Computed values

crystal & symmetry & system & method & result & experimental value \\
\hline
Ge3Si5C4 & P3m1 & at 4.5 GPa & GFN1-xTB (tight binding) & density of states within about 0.4 eV of the Fermi level 0.281 states/eV per atom & - \\
ScAlO$_{3}$ & R3m & - & GGA-PBE & static dielectric constant 15.7 & - \\
otavite (CdCO$_{3}$) & - & +1.5% (10$\bar{1}$0) biaxial strain & r²SCAN & mean electron effective mass 0.57 electron masses & - \\
NaPt$_{3}$Al & P6/mmm & ε_[0001] = -1%, uniaxial & GGA-PBE & energy relative to the unstrained cell 0.869 meV/atom; uniaxial stress, positive in tension -1.749 GPa & - \\
La$_{3}$CoBr$_{3}$ & Pm$\bar{3}$m & - & GGA-PBE & formation energy -1.20 eV per atom & - \\
Ge$_{4}$SnSiN$_{8}$ & R3m & +0.5% (0001) biaxial strain & r²SCAN & hole mass (harmonic mean over directions) 0.742 m_e; energy relative to the unstrained cell 0.952 meV/atom; mean in-plane stress, positive in tension 2.972 GPa & - \\
Mn$_{5}$Ga$_{3}$Al$_{2}$ & C2/m & - & MACE-MPA-0 (machine-learned potential) & formation energy -0.21 eV per atom & - \\
BaLaGaO$_{4}$ & I4mm & ε_[001] = +3%, uniaxial & HSE06@PBE & calculated smallest direct gap 4.527 eV & - \\
C15 MgZn2 & Fd-3m & -3% biaxial strain in the (001) plane & GGA-PBE & calculated band gap 0.00 eV & unstrained MgZn2 (phase not stated): band gap 0 eV (metallic, no gap) \\
Li2TlBiCl6 & Fm-3m & - & PET-OMAD-S (machine-learned potential) & volume 35.1 Å³ per atom & - \\
NaBiS$_{2}$ & R$\bar{3}$m & +1.5% (0001) biaxial strain & LDA & volume 23.3 Å³ per atom & - \\
Cs$_{2}$LiGaH$_{4}$F$_{2}$ & C2/m & ε_[001] = +2%, uniaxial & PBE+D4 & hole mass (harmonic mean over directions) 1.032 m_e & - \\